First-principles data

## Bi2MgVO6 (space group P21/c)
r²SCAN+U results
electron band mass: 3.10 m₀

## CaCuW2O8 (space group P-1)
r²SCAN+U results
mean-field ordering temperature: 31 K
Curie–Weiss temperature: -40 K
magnon bandwidth: 18 meV
spin-wave velocity along the fastest direction: 15 km s⁻¹
lowest magnon velocity: 1.6 km s⁻¹

## Cs6H3Br2Cl (space group C2/m)
r²SCAN + spin-orbit coupling results
valence-band spin splitting: 0.00 meV
valence-band spin-splitting coefficient α: 0.00 eV Å
CB spin splitting: 0.00 meV
conduction-band spin-splitting constant α: 0.00 eV Å

## Cu-MOF-74 (C8H2Cu2O6)
r²SCAN+rVV10 results
magnetic moment per atom: 0.00 μ_B/atom

## ScNiZnIn (space group F-43m)
DFT-r2SCAN results
CIELAB lightness: 71
CIELAB red-green coordinate a*: 5
CIELAB b*: -1
chroma C*: 5

## Sc4Ru2CuIn (space group R-3m)
DFT-r2SCAN results
N_3d(E_F) of Sc in states/(eV·Sc atom): 0.50
N_4d(E_F) of Ru in states/(eV·Ru atom): 0.37
N_3d(E_F) of Cu in states/(eV·Cu atom): 0.19
N_5s(E_F) of In in states/(eV·In atom): 0.055
N_5p(E_F) of In in states/(eV·In atom): 0.57

## Li4Sm3HoSe8 (space group R-3m)
DFT-r2SCAN results
volume: 23.9 Å3/atom

## Hf2CoGe2 (space group C2/m)
DFT-r2SCAN results
CIELAB lightness: 75
CIELAB red-green coordinate a*: 2
CIELAB b*: 4
chroma C*: 4

## NaZnHf2F11 (space group C2/m)
r²SCAN shifted to the HSE06 gap results
static refractive index n(0): 1.46
high-frequency dielectric constant ε_∞: 2.14
n(589 nm): 1.47
double refraction at long wavelengths: 0.021
optical birefringence at 589 nm: 0.022
Abbe number: 93

## Ba6Au3P (space group P21/c)
DFT-r2SCAN results
EFG tensor eigenvalue V_zz for P: -1.07 ×10²¹ V/m²
EFG asymmetry (P): 0.14

## V5Re4 (space group I4/mmm)
DFT-r2SCAN results
real relative permittivity (n² − k²) at 633 nm: 5.9
imaginary part of the relative permittivity at 633 nm: 25

## AcNpN2F (space group P4/nmm)
DFT-r2SCAN results
D(E_F) with spin-orbit interaction: 0.18 per eV per atom

## Ca17Mg11Al (space group Cm)
DFT-r2SCAN results
magnetic moment per atom: 0.01 μ_B/atom

## Zr6As2O (space group C2/m)
DFT-r2SCAN results
bare intraband plasma frequency ħω_p: 2.76 eV
minimum unscreened ħω_p over polarizations: 1.99 eV
lowest plasmon frequency: 17.66 eV
α_s (opaque sample): 45 %
visible light transmittance of a 10 nm film: 21 %
spectral width of the hyperbolic regime: 0.00 eV

## Mg3Zr (space group P4/mmm)
DFT-r2SCAN results
N_4d(E_F) of Zr in states/(eV·Zr atom): 1.37

## TaHTeSe (space group R3m)
DFT-HSE06 results
calculated min. direct gap: 2.44 eV
calculated band gap with SOC: 1.62 eV
calculated E_g^dir (with SOC): 2.30 eV

## Zr2BiAs (space group R3m)
DFT-r2SCAN results
calculated energy band gap: 0.00 eV

## Ta4MoS8 (space group P63/mmc)
DFT-r2SCAN results
N_5d(E_F) of Ta in states/(eV·Ta atom): 0.26
N_4d(E_F) of Mo in states/(eV·Mo atom): 0.27
N_3p(E_F) of S in states/(eV·S atom): 0.042

## Ta2V3Mo6 (space group C2/m)
DFT-r2SCAN results
electronic DOS at the Fermi energy: 0.62 per eV per atom

## LaAgIn (space group P-62m)
DFT-r2SCAN results
spectral width of the hyperbolic regime: 0.00 eV
interband ε_2 averaged over 800–2500 nm: 37

## Y2Cu(SO4)2(TeO3)2 (space group P-1)
DFT-HSE06 results
calculated min. direct gap: 4.37 eV
calculated band gap with SOC: 4.34 eV

## Tl6CdCl8 (space group Fm-3m)
r²SCAN + spin-orbit coupling results
spin-orbit split-off energy: 0.007 eV
valence-band spin splitting: 0.00 meV
valence-band spin-splitting coefficient α: 0.00 eV Å
CB spin splitting: 0.00 meV
conduction-band spin-splitting constant α: 0.00 eV Å

## NiCrSbO6 (space group P42nm)
r²SCAN+U results
volume: 10.3 Å3/atom

## CaMg3In4 (space group P4/mmm)
DFT-r2SCAN results
volume: 24.0 Å3/atom

## Ba2CaLaSe4 (space group P2/m)
r²SCAN+rVV10 results
absorption cross section per particle volume (C_abs/V) for a small sphere immersed in water, 400 to 700 nm: 1.6 μm²/μm³
absorption cross section per particle volume (C_abs/V) for a small sphere immersed in water, 700 to 1350 nm: 20 μm²/μm³

## LiCuPa2S5 (space group Cmc21)
r²SCAN shifted to the HSE06 gap results
refractive index n along [100] at λ = 589 nm: 2.77
refractive index along the b axis at 589 nm: 3.51
c-axis refractive index at 589 nm: 3.34

## HfZn2Al5 (space group C2/m)
DFT-r2SCAN results
remark: elastically unstable
elastic stiffness constant C46: -11.2 GPa

## Sr3Ce2PaN6 (space group C2/m)
DFT-r2SCAN results
Pa 5f orbital occupancy per atom: 1.5
normalized first moment of the occupied Pa 5f projected density of states about E_F: -2.30 eV
N 2p orbital occupancy per atom: 4.2
normalized first moment of the occupied N 2p projected density of states about E_F: -2.66 eV

## Na3Ba2UO6 (space group C2/m)
DFT-HSE06 results
calculated min. direct gap: 3.47 eV

## half-Heusler ZrCoSn
DFT-r2SCAN results
Sn 5p orbital occupancy per atom: 3.1
normalized first moment of the occupied Sn 5p projected density of states about E_F: -2.58 eV

## Pd2ZnIn (space group P4/mmm)
DFT-r2SCAN results
EFG tensor eigenvalue V_zz for Pd: 2.75 ×10²¹ V/m²
EFG asymmetry (Pd): 0.81
magnitude of the Pd quadrupole coupling constant: 44.0 MHz
maximum palladium nuclear quadrupole resonance (NQR) frequency: 12.0 MHz
EFG tensor eigenvalue V_zz for Zn: -1.01 ×10²¹ V/m²
EFG asymmetry (Zn): 0.00

## YCo2B6 (space group Immm)
DFT-r2SCAN results
elastic stiffness constant C11: 462 GPa
elastic stiffness constant C12: 161 GPa
elastic stiffness constant C13: 84.0 GPa
elastic stiffness constant C22: 342 GPa
elastic stiffness constant C23: 183 GPa
elastic stiffness constant C33: 513 GPa